First-principles data

* Li$_{2}$ZnSi (P6$_{3}$/mmc, #194): r²SCAN phonon-limited resistivity at 300 K along the best direction 14.74 μΩ cm
* Sc$_{3}$Pt$_{2}$In$_{3}$ (P$\bar{6}$2m, #189): PBEsol phonon-limited resistivity at 300 K along the best direction 14.64 μΩ cm, ratio of the highest to the lowest resistivity by direction 3.26, phonon-limited resistivity at 77 K by Ziman's formula 4.81 μΩ cm, rise of the phonon-limited resistivity with temperature at 300 K 0.356 % per K, Drude lifetime of the electrons at 300 K 10.1 fs, plasma energy in PBEsol 4.21 eV
* Ti$_{2}$AlGe$_{3}$ (Amm2, #38): r²SCAN phonon-limited resistivity at 300 K along the best direction 13.92 μΩ cm
* ScTi2N3 (C2/m): PBEsol phonon-limited resistivity at 300 K along the best direction 16.32 μΩ cm, ratio of the highest to the lowest resistivity by direction 1.33, phonon-limited resistivity at 77 K by Ziman's formula 1.16 μΩ cm, rise of the phonon-limited resistivity with temperature at 300 K 0.468 % per K, Drude lifetime of the electrons at 300 K 8.4 fs, plasma energy in PBEsol 5.53 eV
* LaPd5 (P6/mmm): PBEsol phonon-limited resistivity at 300 K along the best direction 31.50 μΩ cm, ratio of the highest to the lowest resistivity by direction 1.35, phonon-limited resistivity at 77 K by Ziman's formula 8.11 μΩ cm, rise of the phonon-limited resistivity with temperature at 300 K 0.344 % per K, Drude lifetime of the electrons at 300 K 8.0 fs, plasma energy in PBEsol 4.00 eV
* Sc$_{2}$SnP (R$\bar{3}$m, #166): PBEsol phonon-limited resistivity at 300 K along the best direction 26.25 μΩ cm, ratio of the highest to the lowest resistivity by direction 2.29, phonon-limited resistivity at 77 K by Ziman's formula 6.74 μΩ cm, rise of the phonon-limited resistivity with temperature at 300 K 0.350 % per K, Drude lifetime of the electrons at 300 K 11.1 fs, plasma energy in PBEsol 3.70 eV
* Sc$_{2}$MgO (R$\bar{3}$m, #166): r²SCAN phonon-limited resistivity at 300 K along the best direction 46.08 μΩ cm
* TiNb$_{5}$C$_{4}$ (C2/m, #12): r²SCAN phonon-limited resistivity at 300 K along the best direction 27.16 μΩ cm
* rock-salt HoSe (Fm-3m): PBEsol phonon-limited resistivity at 300 K along the best direction 26.85 μΩ cm, ratio of the highest to the lowest resistivity by direction 1.00, phonon-limited resistivity at 77 K by Ziman's formula 5.87 μΩ cm, rise of the phonon-limited resistivity with temperature at 300 K 0.342 % per K, Drude lifetime of the electrons at 300 K 4.0 fs, plasma energy in PBEsol 6.77 eV
* Sc$_{2}$WC$_{2}$ (C2/m, #12): PBEsol phonon-limited resistivity at 300 K along the best direction 29.82 μΩ cm, ratio of the highest to the lowest resistivity by direction 2.04, phonon-limited resistivity at 77 K by Ziman's formula 3.34 μΩ cm, rise of the phonon-limited resistivity with temperature at 300 K 0.460 % per K, Drude lifetime of the electrons at 300 K 12.3 fs, plasma energy in PBEsol 3.27 eV
* Sc2BiO (P4/nmm): PBEsol phonon-limited resistivity at 300 K along the best direction 27.47 μΩ cm, ratio of the highest to the lowest resistivity by direction 13.68, phonon-limited resistivity at 77 K by Ziman's formula 5.28 μΩ cm, rise of the phonon-limited resistivity with temperature at 300 K 0.386 % per K, Drude lifetime of the electrons at 300 K 11.6 fs, plasma energy in PBEsol 3.26 eV
* Pr3Ni4Ge4 (Immm): r²SCAN phonon-limited resistivity at 300 K along the best direction 48.34 μΩ cm